- CsBaCO3F (space group P-6m2): vdW-DF-cx (remark: doubtful) hole mass (harmonic mean over directions) 3.711 m_e
- BaAuIn5 (space group P4/mmm, #123): MACE-MPA-0 (machine-learned potential) bulk modulus 38 GPa
- CsICl6 (space group R-3m, #166): r²SCAN+D3(BJ)-ATM static dielectric constant 8.0
- BaMg2Ag4 (space group I4/mmm): r²SCAN+rVV10 (remark: doubtful) density of states within about 0.2 eV of the Fermi level 0.303 states/eV per atom
- HfZrPt2Se4Te4 (space group C2/m, #12): optB88-vdW density of states within about 0.4 eV of the Fermi level 0.269 states/eV per atom
- In3Sn (space group Pmmn, #59): DFT (PBEsol) formation energy 0.01 eV per atom
- Mg2PtAg (space group Pmmm, #47): optB88-vdW volume 17.0 Å³ per atom
- CaYPt4Zn2 (space group P-6m2, #187): BLYP volume 20.0 Å³ per atom